Simulation summary

[r2SCAN meta-GGA] Os4Sc3Pa (space group P4/mmm): volumetric mass density = 13.38 g/cm³, ΔE vs. competing phases = -2 meV/atom, cohesive energy (E_coh) = 6.86 eV/atom, N(E_F) = 0.32 per eV per atom
[DD-r2SCANH with spin-orbit coupling] 10H-zinc sulfide: DD-r2SCANH minimum direct gap minus fundamental gap = 0.00 eV
[r2SCAN meta-GGA] Hf3Zr2N4 (space group C2/m): √⟨v_F²⟩ = 4.38 10⁵ m/s, plasma frequency for light polarized along a = 3.19 eV, ω_p,b = 3.96 eV, intraband plasma frequency for c-axis polarisation = 3.36 eV
[HSE06 hybrid DFT] Cu2Sr3O5 (space group Immm): frequency of the highest optical mode at Γ calculated with the HSE06 hybrid functional, neglecting LO–TO splitting = 562 1/cm, HSE06 Raman efficiency of the most intense line above 50 cm⁻¹ = 254.1 10⁻⁹ per cm and steradian, total Raman dS/dΩ (HSE06, non-LO modes with ω > 50 cm⁻¹) = 436.5 10⁻⁹ per cm and steradian, strongest-peak-to-total Raman area ratio A_peak/A_total (HSE06) = 58 %, dominant Raman peak frequency from the HSE06 hybrid functional = 522 1/cm
[DD-r2SCANH with spin-orbit coupling] LaVN3 (space group C2/m): DD-r2SCANH minimum direct gap minus fundamental gap = 0.20 eV
[r2SCAN's bands fitted to HSE06's (with spin-orbit coupling)] Ga4GeSb2Se (space group I-42m): band-gap energy of the bands employed, from HSE06 with spin-orbit coupling (SOC) = 0.57 eV
[r2SCAN meta-GGA] Sc2MgO4 (space group Fd-3m): lattice thermal conductivity along the a axis at room temperature from the Boltzmann transport equation with r2SCAN = 23.13 W m⁻¹ K⁻¹, r2SCAN lattice thermal conductivity κ_L in the b direction at room temperature from the phonon Boltzmann equation = 23.13 W m⁻¹ K⁻¹, c-axis κ_lat at room temperature from first-principles Boltzmann transport (r²SCAN) = 23.13 W m⁻¹ K⁻¹, phonon MFP at 50% of cumulative κ_L at room temperature from the Boltzmann transport equation with r2SCAN = 113.8 nm, lattice contribution to the thermal conductivity at room temperature (directional average, single isotope per element, r2SCAN + BTE) = 23.30 W m⁻¹ K⁻¹, proportion of heat-carrying phonon scattering due to four-phonon interactions in an r2SCAN BTE calculation at room temperature = 3.3 %
[DD-r2SCANH with spin-orbit coupling] melilite-type MgSr2Ge2O7: calculated electronic band gap = 7.41 eV
[r2SCAN+rVV10] BaPd2As2 (space group P4/mmm): compression modulus = 62 GPa
[r2SCAN meta-GGA] CsNa2P (space group Pmmn), (101) surface: surface formation energy = 0.28 J m⁻²
[r2SCAN+rVV10] PbLa2Se4 (space group I-42d): volumetric mass density = 7.04 g/cm³, ΔE vs. competing phases = 9 meV/atom, cohesive energy (E_coh) = 5.06 eV/atom
[HSE06, on the structure from r2SCAN, of the electrons alone, at long wavelengths] InLa3O6 (space group Cmc2_1): Δn (HSE06) = 0.055, refractive index from the HSE06 hybrid functional = 1.983